DFT results

Calculations on Nb3Si2 [P4/mbm] with DFT (r2SCAN) yield a crystal density of 7.00 g/cc, a ΔE vs. competing phases of 16 meV/atom, an atomisation energy per atom of 6.42 eV atom⁻¹ and a density of states at the Fermi level of 0.66 per eV per atom.